Calculated properties

With HSE06, we obtain for La on Zr's site next to Ta on Zr's site in monoclinic ZrO2 (space group P21/c) (charge -1, spin 1/2, about C1 symmetry, nucleus: La with 7 O at 2.27 to 2.46 Å, part of the defect, 3.38 Å from the atom with the most spin) (remark: hardly checked against measurements for such a metal; the isotropic part lacks core polarization) an isotropic part of the ¹³⁹La hyperfine tensor of 0.76 MHz and an anisotropic ¹³⁹La hyperfine coupling constant b (A∥ = a + 2b) of 0.58 MHz.